Computed values

| Crystal | Space group | Case | Functional | Remark | Result |
|---|---|---|---|---|---|
| cubic BAs | F-43m | interstitial H, net spin 1 μB at charge 0 and 0 μB at charge -1, in a metastable form at charge -1 | HISS | such barriers missed their lab check, and real ones can be far lower | ΔE<sub>b</sub> for electron capture, q = 0 (classical, from potential energy curves along the configuration coordinate) 0.08 eV; Marcus barrier height for electron trapping at the defect with charge 0 0.04 eV |
| wurtzite GaN | #186 | N–Fe complex (N<sub>i</sub>–Fe<sub>Ga</sub>), spin state with total moment 3 μB for defect charge +1 and 4 μB for defect charge 0, metastable form of the defect at charge +1 | HISS | may be a broken-symmetry spin state; the carrier changes its orbital on the way; from an extrapolated curve; such barriers missed their lab check, and real ones can be far lower | ΔE<sub>b</sub> for electron capture, q = +1 (classical, from potential energy curves along the configuration coordinate) 0.51 eV |